amorphous Ga-Zn oxide (Ga:Zn = 1:2), O atom (neighbours Ga at 1.86 Å (which has 4 O), Ga at 1.98 Å (5 O), Zn at 2.02 Å (3 O); 2.98 Å from the defect) at an O vacancy holding one H (charge 0; as H on metal; the missing O was bonded to 1 Ga and 3 Zn; nearest metals Ga at 2.0 Å, Zn at 2.0 Å, Zn at 2.3 Å, Zn at 2.4 Å and Ga at 3.6 Å); LAK on r²SCAN geometries (remark: not checked against measurements; a learned potential made the glass; this form is never the stable one in HSE06); isotropic ¹⁷O hyperfine coupling -53.5 MHz; principal ¹⁷O hyperfine value (smallest in size) -43.6 MHz; principal ¹⁷O hyperfine value (middle in size) -44.0 MHz; principal ¹⁷O hyperfine value (largest in size) -72.7 MHz
a-InGaZnO (In:Ga:Zn = 2:3:1), O atom (neighbours Ga at 1.87 Å (which has 4 O), In at 2.09 Å (4 O), In at 2.15 Å (5 O); 2.56 Å from the defect) at an O vacancy with one H 3.0 Å away (charge 0; as H on metal; the missing O was bonded to 2 In, 1 Ga and 1 Zn; the metals nearest to the vacant site are In at 1.9 Å, In at 2.0 Å, In at 2.6 Å, In at 2.9 Å and In at 3.4 Å); LAK on r²SCAN geometries (remark: not checked against measurements; a learned potential made the glass; the structure isn't a minimum in HSE06; this form is never the stable one in HSE06); isotropic ¹⁷O hyperfine coupling -63.5 MHz; principal ¹⁷O hyperfine value (smallest in size) -50.0 MHz; principal ¹⁷O hyperfine value (middle in size) -50.3 MHz; principal ¹⁷O hyperfine value (largest in size) -90.3 MHz
a-InGaZnO (In:Ga:Zn = 5:1:6), O atom (neighbours Zn at 1.99 Å (which has 4 O), Zn at 2.02 Å (4 O), In at 2.11 Å (3 O), In at 2.19 Å (6 O); 3.36 Å from the defect) at an O vacancy holding one H (charge 0; as H on metal; the missing O was bonded to 2 In and 2 Zn; nearest metals In at 1.7 Å, In at 2.1 Å, Zn at 2.5 Å, Zn at 2.7 Å and Zn at 2.9 Å); HSE06 on r²SCAN geometries (remark: not checked against measurements; a learned potential made the glass; it may ionize in a larger cell; this form is never the stable one in HSE06); isotropic ¹⁷O hyperfine coupling -43.1 MHz; principal ¹⁷O hyperfine value (smallest in size) -31.4 MHz; principal ¹⁷O hyperfine value (middle in size) -31.6 MHz; principal ¹⁷O hyperfine value (largest in size) -66.2 MHz